- baddeleyite-type HfO2, defect pair of copper at an interstitial site and a strontium substitutional on hafnium (Cu_i–Sr_Hf), charge 0, spin 1/2, about C1 symmetry, nucleus: O with 1 Cu at 1.93 Å and 3 Hf at 2.12 to 2.21 Å, 1.93 Å from the atom with the most spin: HSE06 smallest-magnitude principal value of the ¹⁷O hyperfine tensor -24.4 MHz, ¹⁷O principal hyperfine coupling constant (middle by magnitude) -24.7 MHz, largest-magnitude principal value of the ¹⁷O hyperfine tensor -73.6 MHz, core-polarization contribution to the ¹⁷O isotropic hyperfine coupling constant 13.0 MHz